Simulation summary

According to MS-PBEl, Br2 Ca1 Hg1 [R-3m] has an average electron effective mass of 0.49 m_e. According to DFT (r2SCAN), a neutral nitrogen vacancy defect (site 3 of 4) in N4 Ta1 W3 [Pmm2] (32-site supercell) has an average outward movement of the atoms coordinating the defect site of -0.017 Å and a maximum displacement of a host atom from its unrelaxed position of 0.039 Å. At the optB88-vdW level, the Co2 Fe3 Pd1(101) surface [P4/mmm] (10.4 Å thick layer) shows a total magnetic moment per atom of 2.07 Bohr magnetons per atom. According to hybrid DFT (HSE06), the ordered MgIn0.8Al0.2(110) surface [P4/mmm] (6.8 Å thick layer) has a calculated E_gap of 0.00 eV. At the r2SCAN+rVV10 level, Sn substituting for Ga (6-fold site) in Ga2GeO5 [Pnnm] (1 in 8) (remark: doubtful: it includes the strain energy of another functional's geometry) shows a ΔE_sub of 2.43 eV. At the hybrid DFT (HSE06) level, C4 Ta1 V5 [C2/m] shows a calculated E_gap of 0.00 eV. At the DFT (r2SCAN) level, Ag1 Cu1 Ge1 Te4 Zn1 [I-4] shows a DOS near E_F (about ±0.4 eV) of 0.145 states/eV per atom. At the DFT (r2SCAN) level, tellurium-site antimony in Cs1 Rb1 Se1 Te1 [P3m1] (1-in-9 replacement) shows a ΔE_sub of 1.56 eV. According to hybrid DFT (HSE06), the Mo1 Ta3 W2(11-20) surface [P3m1] (9.1 Å thick layer) has a calculated E_gap of 0.00 eV. According to LAK, a neutral aluminum-on-copper antisite in theta-Al2Cu [I4/mcm] (24-site supercell) has a DOS near E_F (about ±0.4 eV) of 0.296 states/eV per atom. At the r2SCAN+rVV10 level, the (001) surface of In [P4132] (4.0 Å film) shows a DOS near E_F (about ±0.2 eV) of 0.317 states/eV per atom. According to hybrid DFT (HSE06), a neutral Rh-on-Ti antisite in HfTiRh6 [P4/mmm] (32-atom cell, from the pure elements) (remark: doubtful: it includes the strain energy of another functional's geometry) has an energy of formation of 3.47 eV. At the HSE06+D3(BJ) level, Al3 Ga1 Sn4 Te4 [Pm] shows a calculated E_gap of 0.23 eV. According to DFT (r2SCAN), gallium-site silicon in Ga1 O2 Pd1 [P63/mmc] (with 12.5% silicon) has a lattice parameter a of 2.916 Å, a lattice parameter c of 12.16 Å, a mean distance between the dopant and its 6 nearest neighbours of 1.819 Å and a volume change per atom of -1.350 %. According to HSE06+D3, Hf2 S4 Se2 Ti1 [C2/m] has a calculated lowest direct bandgap of 1.148 eV. At the LDA+U level, oxygen-site nitrogen (site 4 of 4) in Mg1 Mn4 O8 [C2] (1-in-16 replacement) shows a cell spin magnetic moment of 1 Bohr magnetons and a highest spin magnetic moment among all atomic sites of 3.682 Bohr magnetons. According to DFT (PBEsol), a slab cut parallel to the (001) plane of Pt2 Ta1 (around 10 angstroms thick, outermost platinum swapped out for silver) has a mean nearest-neighbor separation of 2.667 Å, a vertical distance between the top and bottom atoms of 7.375 Å and a nearest-neighbour distance from a substitution site to the rest of the slab of 2.812 Å. According to DFT (r2SCAN), a neutral Y vacancy in Y2Ir3Ga [R-3m] (24-atom cell) (remark: doubtful: the average over energy may be far from the value at the Fermi level itself, and can even change the other way) has a DOS near E_F (about ±0.4 eV) of 0.626 states/eV per atom. According to DFT (r2SCAN), tellurium-site sulfur (next to 1 Hg and 3 Mg) in Hg3 Mg1 Se1 Te3 [R3m] (1-in-12 replacement) has a ΔE_sub of -0.68 eV. At the vdW-DF-C09 level, Fe1 Pt1 Rh2 [I-4m2] (remark: doubtful: it includes the strain energy of another functional's geometry) shows an E_f of -0.08 eV atom⁻¹. According to DFT-LDA, a (001) film of HfVO4 (about 10 Å thick ({110} on the underlying tetragonal axes)) has a vacuum work function of 7.24 eV. According to HISS+SOC, a freestanding sheet of Pt1 S3 Se1 Sn1 [Cm] (2 ML) has a calculated lowest direct bandgap of 2.455 eV. According to BEEF-vdW, Al2 Co3 Ti1 [Cmmm] has a DOS near E_F (about ±0.4 eV) of 0.515 states/eV per atom, a near-E_F spin polarization of 34.74 % and a highest spin magnetic moment among all atomic sites of 0.474 Bohr magnetons. At the N12-SX level, the C3 Co1 N3 Sr3(0001) surface [P63/m] (8.0 Å thick layer) shows a calculated E_gap of 0.71 eV.